Simulation summary

With r²SCAN, we obtain for a copper diselenide/6H-SiC(0001) stack an interfacial energy of 1.15 J m-2.
With r2SCAN+rVV10, we obtain for a film of bcc niobium(110) on cubic cobalt disilicide (111) a work per unit area to separate the interface into two free surfaces of 4.13 J m-2, a d<sub>min</sub> (film–substrate) of 2.46 Å and a contact potential difference (CPD) of -0.53 eV.
With r2SCAN+rVV10, we obtain for a film of cubic iridium(110) on tetragonal krypton difluoride (101) (remark: this method failed a lab check: work of separation) a work per unit area to separate the interface into two free surfaces of 3.32 J m-2.
With r2SCAN+rVV10, we obtain for the interface between palladium(001) and rhenium diboride (10−10) (rhenium diboride structure) (remark: this method failed its lab check) a reversible work per unit area to separate the interface into two free surfaces of 4.71 J m-2, a work of adhesion W<sub>ad</sub> (at most 2γ_metal) of 4.20 J m-2 and a Young's contact angle of 0 deg.